First-principles data

r2SCAN predicts that the 12 O atoms (those within 4 Å of the defect) at an O vacancy (charge +2; the missing O was bonded to 1 Ga and 2 Zn; nearest metals Ga at 2.0 Å, Zn at 2.1 Å, Zn at 2.7 Å, Ga at 3.1 Å and Ga at 3.1 Å) in amorphous InGaZnO4 generated with a cooling rate of 3 K/ps (remark: not checked against measurements; a learned potential made the glass; the structure isn't a minimum in HSE06; includes a lasting rearrangement of the glass; without the cell's charged background, about 0.2 eV higher per unit of positive charge) has a mean initial-state O 1s core-level shift (CLS) in binding energy vs. the same atoms without the defect of -0.21 eV.